Calculated properties

Compound & Space group & Case & Theory & Remark & Result \\
\hline
Rb2NaInF6 & Fm-3m & - & HSE06@PBE & - & computed VBM–CBM gap 7.73 eV \\
TiTaVC2 & R3m & - & PBE & doubtful: it includes the strain energy of another functional's geometry & formation energy per atom -0.61 eV per atom \\
ordered Ga0.5Al0.5P & P-4m2 & (110) plane strained biaxially by +3.6% & GFN1-xTB (tight binding) & - & strain energy per atom 16.91 meV/atom; average in-plane stress (σ_xx + σ_yy)/2 (tensile > 0) 3.306 GPa \\
α-KHF2 & I4/mcm & - & revPBE & - & computed direct band gap 6.984 eV \\